First-principles data

Q: What does GGA-PBEsol give for Nb4AsP3 (space group Pmm2) (-4.5% biaxial strain in the (001) plane)?
A: The density of states within about 0.2 eV of the Fermi level is 0.241 states/eV per atom, the energy relative to the unstrained cell is 77.50 meV/atom and the mean in-plane stress, positive in tension is -17.15 GPa.

Q: What does vdW-DF-cx give for YCoAl<sub>2</sub> (space group Cmcm, orthorhombic)?
A: The density of states within about 0.2 eV of the Fermi level is 0.779 states/eV per atom.

Q: What does GGA-PBEsol give for Zr<sub>6</sub>PtPd (space group Pm-3, cubic)?
A: The density of states within about 0.2 eV of the Fermi level is 1.180 states/eV per atom, the shear modulus (Hill average) is 29.92 GPa, the Young's modulus (Hill average) is 83.57 GPa, the elastic constant C11 is 216.1 GPa, the elastic constant C12 is 93.72 GPa and the elastic constant C44 is 17.71 GPa.

Task: estimate the r²SCAN result for Ni<sub>4</sub>Zn<sub>3</sub>Al (space group I4/mmm, tetragonal).
Answer: density of states within about 0.2 eV of the Fermi level 0.341 states/eV per atom

Q: What does HISS give for Ta5Rh (space group Cmmm)?
A: The density of states within about 0.2 eV of the Fermi level is 0.575 states/eV per atom.

Q: What does r²SCAN+SOC give for WRu<sub>3</sub> (space group Pmm2, orthorhombic)?
A: The density of states within about 0.2 eV of the Fermi level is 0.831 states/eV per atom, the mean Fermi velocity is 4.506 10⁵ m/s and the energy relative to the P63/mmc structure is 39.90 meV/atom.

Q: What does HSE give for BaRuAs (space group P4/nmm, tetragonal) (+2% equibiaxial strain in (001))?
A: The density of states within about 0.2 eV of the Fermi level is 0.522 states/eV per atom, the energy relative to the unstrained cell is 10.05 meV/atom and the mean in-plane stress, positive in tension is 2.707 GPa.

Q: What does HSE give for Ti4GaSnN2 (space group P-6m2) (on the lattice of Zr4GaSnN2)?
A: The density of states within about 0.2 eV of the Fermi level is 0.502 states/eV per atom.

Task: estimate the MS-B86bl result for InN (space group P-6m2, hexagonal).
Answer: density of states within about 0.2 eV of the Fermi level 0.153 states/eV per atom and mean Fermi velocity 3.945 10⁵ m/s

Task: estimate the SCAN result for MgIrPtZn (space group F-43m, cubic).
Answer: density of states within about 0.2 eV of the Fermi level 0.246 states/eV per atom and mean Fermi velocity 10.35 10⁵ m/s

Task: estimate the r²SCAN-L result for Ti<sub>5</sub>Pt<sub>3</sub> (space group P-4m2, tetragonal).
Answer: density of states within about 0.2 eV of the Fermi level 0.764 states/eV per atom

Q: What does r²SCAN+rVV10 give for HfSn2 (space group Cmcm) (-2.25% biaxial strain in the (001) plane)?
A: The density of states within about 0.2 eV of the Fermi level is 0.342 states/eV per atom.

Task: estimate the GGA-PBEsol result for Y<sub>2</sub>Zn<sub>6</sub>Sn (space group P-3m1, trigonal).
Answer: density of states within about 0.2 eV of the Fermi level 0.616 states/eV per atom

Q: What does r²SCAN give for WTi (space group Fd-3m, cubic)?
A: The density of states within about 0.2 eV of the Fermi level is 1.390 states/eV per atom, the Drude plasma energy (mean over directions) is 6.879 eV and the resistivity times mean free path, ρλ (mean over directions) is 5.091 10⁻¹⁶ Ω m².

Task: estimate the revTPSS result for Mg<sub>4</sub>RhCu (space group I422, tetragonal).
Answer: density of states within about 0.2 eV of the Fermi level 0.240 states/eV per atom

Q: What does LAK give for ZrTa2Mo (space group P4/mmm)?
A: The density of states within about 0.2 eV of the Fermi level is 1.202 states/eV per atom and the mean Fermi velocity is 3.629 10⁵ m/s.

Task: estimate the BEEF-vdW result for TaTiRu<sub>6</sub> (space group P4/mmm, tetragonal).
Answer: density of states within about 0.2 eV of the Fermi level 1.260 states/eV per atom

Q: What does SCAN+rVV10 give for Fe<sub>5</sub>Ni (space group P4/mmm, tetragonal) (remark: not the ground state)?
A: The density of states within about 0.2 eV of the Fermi level is 0.696 states/eV per atom, the spin polarisation near the Fermi level is -61.01 % and the largest spin moment on one atom is 2.807 μB.

Q: What does HSE give for LuScIn (space group P4/nmm, tetragonal)?
A: The density of states within about 0.2 eV of the Fermi level is 0.661 states/eV per atom.

Q: What does optB86b-vdW give for YGe<sub>3</sub> (space group Cmcm, orthorhombic) (-2% uniaxial deformation along [010])?
A: The density of states within about 0.2 eV of the Fermi level is 0.326 states/eV per atom.

Task: estimate the r²SCAN result for Ba2CuO2F2 (space group I4/mmm) (+1.8% shear strain between [110] and [001]).
Answer: density of states within about 0.2 eV of the Fermi level 0.105 states/eV per atom, energy relative to the unstrained cell 0.419 meV/atom and shear stress 0.467 GPa

Task: estimate the GGA-PBEsol result for Zr<sub>2</sub>RuAl<sub>3</sub> (space group R-3m, rhombohedral).
Answer: density of states within about 0.2 eV of the Fermi level 0.864 states/eV per atom, shear modulus (Hill average) 78.38 GPa, Young's modulus (Hill average) 199.2 GPa, elastic constant C11 237.7 GPa, elastic constant C12 94.20 GPa and elastic constant C13 94.11 GPa

Task: estimate the BEEF-vdW result for Co<sub>2</sub>FePd<sub>5</sub> (space group I4/mmm, tetragonal).
Answer: density of states within about 0.2 eV of the Fermi level 1.047 states/eV per atom, spin polarisation near the Fermi level -75.76 % and largest spin moment on one atom 3.260 μB

Q: What does DFT-LDA give for PdPtSb (space group F-43m, cubic)?
A: The density of states within about 0.2 eV of the Fermi level is 0.615 states/eV per atom and the mean Fermi velocity is 6.896 10⁵ m/s.